First-principles data

Ac₂O₂S [P-3m1]
functional: r2SCAN meta-GGA
hole self-trapping energy: 0.22 eV
depth of the self-trapped hole's level: 0.82 eV

WAs₆O₁₂ [R-3]
functional: r2SCAN meta-GGA
formation energy: -1.40 eV per atom

In₃Ga₄O₉(AsO₄) [R-3]
functional: HSE06 hybrid DFT
theoretical least direct gap: 2.78 eV
theoretical band gap with spin-orbit coupling: 2.56 eV

tetragonal tin monophosphide (110) surface
functional: r2SCAN meta-GGA
work function: 4.29 eV

PdHfO₄ [P2/c]
functional: r2SCAN meta-GGA
bulk modulus: 204 GPa

Y₅TaWO₁₂ (01-1) surface [P-1]
functional: r2SCAN meta-GGA
remark: may be polar
surface energy: 1.04 J/m²

Mg₄Zn₃O₇ [C2/m]
functional: r2SCAN meta-GGA
magnetic moment: 0.00 μB per atom

strontium fluorotitanate (102) surface [P4₂/mcm]
functional: r2SCAN meta-GGA
surface energy: 0.33 J/m²

YPd [Pm-3m], elements: metals
functional: r2SCAN meta-GGA
energy of the cheapest swap of two unlike atoms: 2.58 eV

CaBe₂As₂ [P-3m1]
functional: Slack's formula on r2SCAN+rVV10's elastic constants
lattice thermal conductivity at 300 K by Slack's formula: 23.9 W/(m K)

gamma-molybdenum monocarbide
functional: r2SCAN meta-GGA
bulk modulus: 364 GPa

Cs₅La₁₂Ga₁₈Ge₁₀ [Pmm2]
functional: r2SCAN+rVV10
volume: 29.4 Å³ per atom

Zr₃C₂Sb₂ [R-3m]
functional: r2SCAN meta-GGA
density: 6.52 g/cm³
energy above competing phases: 39 meV/atom
cohesive energy: 6.15 eV/atom
states at Fermi level: 0.17 per eV per atom

NaGaAlAsTe₂ (101) surface [Pmm2]
functional: r2SCAN+rVV10
surface energy: 0.54 J/m²

Ba20OTe19 [P-1]
functional: r2SCAN+rVV10
volume: 42.8 Å³ per atom

ZrIrSb (100) surface [F-43m]
functional: r2SCAN+rVV10
surface energy: 2.23 J/m²

Na₄(BH₄)₃Br [I-42m]
functional: HSE06 hybrid DFT
theoretical band gap: 7.28 eV

Ti₃BO (131) surface [Cmcm]
functional: r2SCAN meta-GGA
surface energy: 2.29 J/m²

NpB₆O₁₂ [C2/c]
functional: r2SCAN+rVV10
remark: the magnetic order is undecided
largest atomic moment: 0.78 μB
magnetisation: 0.06 T
lead of parallel spins over the best other order: 0.0 meV per magnetic atom

HfSiO4 [I41/amd]
functional: r2SCAN, of the electrons alone, at long wavelengths
refractive index: 1.925
birefringence: 0.052

Mn₅NiPd₂₀I₂ (001) surface [P4mm], slab: large
functional: RPBE
adsorption energy of H by RPBE: 0.01 eV

Cs₄MgS₃ [P-1]
functional: r2SCAN meta-GGA
magnetic moment: 0.00 μB per atom

Cs₂HfO₃ (001) surface [Pnma]
functional: r2SCAN+rVV10
ionization energy: 3.30 eV

YbY₂HfSe₆ [R3]
functional: HSE06 hybrid DFT
theoretical band gap: 1.67 eV